formula & symmetry & system & theory & remark & result \\
\hline
Re3Pt12Cu & P4/mmm & +4.5% shear strain between [001] and [100] & PET-OMat-S (machine-learned potential) & - & elastic strain energy 10.32 meV/atom; shear component of the stress tensor 4.816 GPa \\
NbRu2Ni & P4/mmm, no. 123 & -3.6% biaxial strain in the (100) plane, other dimensions held & SevenNet-0 (machine-learned potential) & - & elastic strain energy 61.47 meV/atom; average in-plane normal stress (+ tensile, − compressive) -20.91 GPa \\
V5Ni & P63/mmc, no. 194 & +5.4% shear strain between [1-100] and [0001] & MACE-MPA-0 (machine-learned potential) & - & elastic strain energy 5.269 meV/atom; shear component of the stress tensor 2.393 GPa \\
InSnO3 & P-31m, no. 162 & -1.6% biaxial strain in the (0001) plane & r²SCAN+rVV10 & - & elastic strain energy 5.487 meV/atom; average in-plane normal stress (+ tensile, − compressive) -3.047 GPa \\
La2Au4Zn2AlGa & C222, no. 21 & +5.4% shear strain between [100] and [010] & HSEsol & - & elastic strain energy 6.171 meV/atom; shear component of the stress tensor 1.783 GPa \\
beta-tellurium dioxide & Pbca, no. 61 & +1.6% uniaxial strain along [001] & rev-vdW-DF2 & - & elastic strain energy 0.236 meV/atom; σ (uniaxial, tension positive) 0.449 GPa \\
wurtzite-stannite Ag2HgSnSe4 & - & +1% uniaxial strain along [001] & PBEsol & - & elastic strain energy 0.497 meV/atom; σ (uniaxial, tension positive) 0.588 GPa \\
tetragonal zircon bismuth vanadate & I41/amd, no. 141 & +2.25% uniaxial strain along [001], other dimensions held & PET-OMAD-S+D3(BJ) (machine-learned potential) & - & elastic strain energy 5.759 meV/atom; σ (uniaxial, tension positive) 5.658 GPa \\
Fe4Ni3 & I4/mmm & -2.4% uniaxial strain along [001] & EAM (force field) & doubtful: it relaxed to a cell whose proportions differ from the given one's by over 8% & elastic strain energy 1.134 meV/atom; σ (uniaxial, tension positive) -1.257 GPa \\
Ru2AgCu3 & Amm2, no. 38 & +3% uniaxial strain along [001], other dimensions held & PET-OMat-S (machine-learned potential) & - & elastic strain energy 7.429 meV/atom; σ (uniaxial, tension positive) 5.524 GPa \\
magnesium iron hydride & Fm-3m, no. 225 & +2.25% shear strain between [110] and [001] & WC & - & elastic strain energy 0.702 meV/atom; shear component of the stress tensor 1.407 GPa \\
WMoSSe2Te & P3m1 & +1% biaxial strain in the (0001) plane & PET-MAD-S 1.6+D3(BJ) (machine-learned potential) & - & elastic strain energy 2.595 meV/atom; average in-plane normal stress (+ tensile, − compressive) 1.943 GPa \\
PoSe2 & R-3m & +3% uniaxial strain along [1-100], other dimensions held & r²SCAN+rVV10 & - & elastic strain energy 6.040 meV/atom; σ (uniaxial, tension positive) 2.225 GPa \\
LuMn6Se8 & Fm-3m & +1% uniaxial strain along [111] & PET-OMat-S (machine-learned potential) & not the ground state & elastic strain energy 0.284 meV/atom; σ (uniaxial, tension positive) 0.301 GPa \\
Ta4MoRuC2N4 & Cm, no. 8 & +1.5% biaxial strain in the (001) plane, other dimensions held & MACE-MPA-0 (machine-learned potential) & doubtful: it relaxed to a cell whose proportions differ from the given one's by over 8% & elastic strain energy 6.013 meV/atom; average in-plane normal stress (+ tensile, − compressive) 5.504 GPa \\
WInO4 & Cmmm & +2% uniaxial strain along [010], other dimensions held & MACE-MPA-0 (machine-learned potential) & doubtful: it relaxed to a cell whose proportions differ from the given one's by over 8% & elastic strain energy 3.826 meV/atom; σ (uniaxial, tension positive) 4.553 GPa \\
InSbF6 & C2/m, no. 12 & +1.5% uniaxial strain along [100] & PBEsol & - & elastic strain energy -0.081 meV/atom; σ (uniaxial, tension positive) 0.304 GPa \\
Ga6AlInAs7Sb & Cm & -1.5% uniaxial strain along [001], other dimensions held & GFN1-xTB (tight binding) & - & elastic strain energy 1.724 meV/atom; σ (uniaxial, tension positive) -1.516 GPa \\
chalcopyrite cadmium tin phosphide & I-42d, no. 122 & +3.6% shear strain between [110] and [001] & PBEsol & - & elastic strain energy 4.190 meV/atom; shear component of the stress tensor 1.491 GPa \\
MgPd5Al4 & P4/mmm, no. 123 & -3% biaxial strain in the (100) plane, other dimensions held & OFR2 & doubtful & elastic strain energy 28.11 meV/atom \\
antiperovskite Ba3SnO & Pm-3m, no. 221 & +3% biaxial strain in the (001) plane, other dimensions held & BLYP & - & elastic strain energy 13.51 meV/atom; average in-plane normal stress (+ tensile, − compressive) 2.022 GPa \\
Pt7Al & Fm-3m, no. 225 & +2% uniaxial strain along [111] & PBEsol & - & elastic strain energy 4.266 meV/atom; σ (uniaxial, tension positive) 4.725 GPa \\
Cu2HgSiSeS2Te & Cm, no. 8 & +2% uniaxial strain along [001] & PBEsol & - & elastic strain energy 1.692 meV/atom; σ (uniaxial, tension positive) 1.269 GPa \\
HfZr3Ni2Ge2Si2 & Cm & -3% biaxial strain in the (010) plane & MACE-MPA-0 (machine-learned potential) & - & elastic strain energy 25.27 meV/atom; average in-plane normal stress (+ tensile, − compressive) -8.444 GPa \\